{"formula": "NbTiMoS6", "sg": "P3m1", "xc": "MS-B86bl", "density of states within about 0.2 eV of the Fermi energy [states/eV per atom]": 0.411}
{"formula": "W2GaC", "sg": "No. 160", "xc": "r2SCAN meta-GGA", "density of states within about 0.2 eV of the Fermi energy [states/eV per atom]": 0.585, "average band velocity magnitude at EF [10⁵ m/s]": 4.506}
{"formula": "AgZn2Ga", "sg": "No. 160", "case": "+3.38% [1-100]/[11-20] shear strain", "xc": "HSE06 hybrid DFT", "density of states within about 0.2 eV of the Fermi energy [states/eV per atom]": 0.274, "average band velocity magnitude at EF [10⁵ m/s]": 10.16, "E(ε) − E(0) [meV atom⁻¹]": 1.247, "shearing stress (τ) [GPa]": 0.473}
{"formula": "HfNb2TaC4", "sg": "No. 47", "case": "constrained to the TiNb2TaC4 lattice", "xc": "DFT-LDA", "density of states within about 0.2 eV of the Fermi energy [states/eV per atom]": 0.342}
{"formula": "CaAu5", "sg": "F-43m", "xc": "r2SCAN meta-GGA", "density of states within about 0.2 eV of the Fermi energy [states/eV per atom]": 0.318, "Drude ħω_p (rms average over x, y and z) [eV]": 4.530, "direction-averaged ρλ [10⁻¹⁶ Ω m²]": 19.76}
{"formula": "PtCdAgZn", "sg": "No. 99", "xc": "HSE03+SOC", "remark": "doubtful: it relaxed to a cell whose proportions differ from the given one's by over 8%", "density of states within about 0.2 eV of the Fermi energy [states/eV per atom]": 0.271, "average band velocity magnitude at EF [10⁵ m/s]": 9.821}
{"formula": "LaNi2Al3", "sg": "No. 191", "xc": "DFT (PBEsol)", "density of states within about 0.2 eV of the Fermi energy [states/eV per atom]": 0.660}
{"formula": "InGeTe2", "sg": "No. 166", "case": "uniaxial strain ∥ [1-100]: -1%", "xc": "r2SCAN+SOC", "density of states within about 0.2 eV of the Fermi energy [states/eV per atom]": 0.380, "average band velocity magnitude at EF [10⁵ m/s]": 7.630, "E(ε) − E(0) [meV atom⁻¹]": 0.432, "applied uniaxial stress (σ > 0 for tension) [GPa]": -0.507}
{"formula": "Au3Cu5", "sg": "Cmmm", "case": "-2.4% biaxial strain in the (001) plane", "xc": "DFT-LDA", "density of states within about 0.2 eV of the Fermi energy [states/eV per atom]": 0.318}
{"formula": "TiNiCu", "sg": "I4mm", "xc": "DFT (PBEsol)", "density of states within about 0.2 eV of the Fermi energy [states/eV per atom]": 0.473, "average band velocity magnitude at EF [10⁵ m/s]": 3.534, "Drude ħω_p (rms average over x, y and z) [eV]": 3.872, "free-carrier plasma energy in the ab plane [eV]": 4.109, "c-axis Drude plasma frequency [eV]": 3.346, "direction-averaged ρλ [10⁻¹⁶ Ω m²]": 13.36}
{"formula": "NbAl", "sg": "No. 11", "case": "constrained to the VAl lattice", "xc": "MS-B86bl", "density of states within about 0.2 eV of the Fermi energy [states/eV per atom]": 0.572, "average band velocity magnitude at EF [10⁵ m/s]": 4.043}
{"formula": "MgRuCoSi", "sg": "No. 216", "xc": "r2SCAN meta-GGA", "density of states within about 0.2 eV of the Fermi energy [states/eV per atom]": 0.389, "average band velocity magnitude at EF [10⁵ m/s]": 5.952, "Drude ħω_p (rms average over x, y and z) [eV]": 5.789, "direction-averaged ρλ [10⁻¹⁶ Ω m²]": 10.36}